DFT results

- CsNaHgS2 in I-4m2: PBEsol0 calculated E_gap 2.44 eV
- BeCdHgTe3 in Cm: PET-OMAD-S+D3(BJ) (machine-learned potential) B0 51 GPa
- Rb2AuF in R-3m: GGA-PBEsol V/N 29.3 Å3/atom
- M'-type YTaO4, biaxially strained by +1% in the (100) plane: HSE06+BSE (remark: doubtful: the result may have an error that comes from the set-up or the analysis) photon energy of the first optically allowed exciton resonance 5.440 eV
- Ga4Sb3P in P-43m, under uniaxial strain of -4.5% in the [111] direction: GGA-PBEsol min. optical phonon freq. at Γ (imag. as negative) 52.27 cm^-1
- BaSrCa2P2O in I4mm, under uniaxial strain of +0.5% in the [001] direction: GGA-PBEsol (remark: without LO-TO splitting) ω_max(Γ) 386 cm^-1
- MnPtF6 in R-3: PBEsol+DMFT highest long-lived on-site d-electron moment in the paramagnetic (PM) phase 4.881 Bohr magnetons, max. instantaneous d moment 4.893 Bohr magnetons
- Cd2MnS3 in P6_3mc: SOGGA (remark: not the ground state) net spin moment 0.83 μB/atom
- TaNb2Si3C6 in P3m1, on the lattice of TaTi2Si3C6: MS2 mean density of states in a window of roughly ±0.4 eV centred on EF 0.287 states/eV per atom
- PdPtGe in F-43m: r²SCAN a 5.828 Å, density 12.56 g/cm^3, average nearest-neighbor distance 2.523 Å
- Zr3NbN4 in Pm-3m: r²SCAN (remark: without LO-TO splitting) ω_max(Γ) 506 cm^-1
- Ca2Ga4Se5S3 in P1: r²SCAN Se–neighbour distance averaged over the 2 closest atoms 2.416 Å
- NaPtPS2O2 in Ima2: GGA-PBEsol ΔEf -1.07 eV atom⁻¹
- Cs2SnI3Br in I4mm: r²SCAN (remark: without LO-TO splitting) ω_max(Γ) 118 cm^-1
- RuCu4 in R-3m: r²SCAN density 9.790 g/cm^3, average nearest-neighbor distance 2.532 Å, a 2.581 Å, lattice parameter c 31.33 Å, Cu-site bond length averaged over the 12 nearest neighbours 2.565 Å
- Ca2Rh3As in R-3m, +1% equibiaxial strain in (0001), other strain components zero: PET-OMAD-S (machine-learned potential) strain energy Es 2.945 meV atom⁻¹, half-trace of the in-plane stress tensor (compression negative) 2.668 GPa